Calculated properties

reaction CH3C* → CH2C* + H* on Si-terminated ZrSi2(021) (axes c < a < b); rev-vdW-DF2 (remark: not checked against measurements); reaction energy (each species adsorbed separately): 0.16 eV
amorphous Si3N4 with 4.3 NH2 and 4.3 NH per nm², reaction [C5H7O2]* + Mo(cht)(CO)3 → [C5H7O2]Mo(cht)(CO)2* + CO (Mo(cht)(CO)3 = tricarbonyl(cycloheptatriene)molybdenum) at a full inhibitor layer of acetylacetone (enol) (bound by Hacac + NH2* → C5H7O2* + NH3; 3.4 per nm²), less one molecule per cell,, 1.16 nm² cell; ωB97M-V//r²SCAN+rVV10 (remark: not checked against measurements; its edge-sharing tetrahedra may be unusually reactive; one patch of a glass that a learned potential made; the slab has a lower form); reaction energy (from the separated reactants to the adsorbed products): 0.18 eV; reaction energy (from the separated reactants to the separated products): 0.35 eV
transfer of one chlorine atom from adsorbed Mo(NH)Cl2 to the Mo/N-terminated β-Mo2N(001) surface to leave adsorbed Mo(NH)Cl; RPBE//rev-vdW-DF2 (remark: this method puts whole depositions too far uphill); reaction energy (each species adsorbed separately): -0.34 eV
OH-terminated wurtzite ZnO(0001) with a bridging hydroxyl density of 5.6 nm⁻², reaction BuSH → SBu* + H* (by S-H scission; BuSH = butanethiol), 1.08 nm² cell; optB88-vdW//r²SCAN+rVV10 (remark: not checked against measurements; other bonds change too; the polar slab has an unscreened field); reaction energy (from the separated reactants to the adsorbed products): -1.94 eV